1. amorphous In-Ga-Zn oxide (In:Ga:Zn = 1:1:2), O atom (bonded to 1 In, 1 Ga and 2 Zn; to 1 In, 1 Ga and 1 Zn without the defect; 2.96 Å from the defect) at an O vacancy holding two H (charge +2; as one H on metal and a hydroxyl; the missing O was bonded to 1 Ga and 2 Zn; nearest metals Ga at 1.9 Å, Zn at 2.0 Å, Zn at 2.5 Å, Ga at 3.3 Å and Zn at 3.4 Å): LAK on r²SCAN geometries (remark: such values missed their lab check; a learned potential made the glass) quadrupole coupling C_Q of ¹⁷O 3.86 MHz
2. hexagonal Ru [P6_3/mmc, no. 194], arsenic atoms randomly occupying ruthenium lattice sites, c = 3.1/100 per lattice site: GGA-PBEsol root-mean-square displacement of the atoms from their lattice sites 0.03 Å, largest principal strain against the perfect crystal at equal volume (in any cell, uncertain by up to 2 points) 0.2 %
3. amorphous MgSiO3, reaction Mg-O + NH3 → Mg-NH2 + H-O of one molecule with one Mg-O bond, at one 1.97 Å bond picked for a low transition state, with the attacked Mg bonded to 4 O, and the leaving O to 1 Si and 2 Mg at angles of 91° and 141° to the bond: r²SCAN+rVV10 (remark: this method missed its lab check on reaction energies; a learned potential made the glass; other bonds change too; the search is unsure in glasses with a metal; the attacked bond doesn't fully break) reaction energy (from the free gas and the empty glass, negative if favourable) -0.24 eV
4. tetragonal TiAlN2 [I4_1/amd, no. 141], I bound to the Al vacancy, I next to 6 N and 1 Ti, one Ti atom moved from its own site to a site of Al: r²SCAN shortest I-N distance 2.05 Å, shortest I-Ti distance 2.53 Å, distance of I from the nearest ideal Ti site (a vacated one) 0.51 Å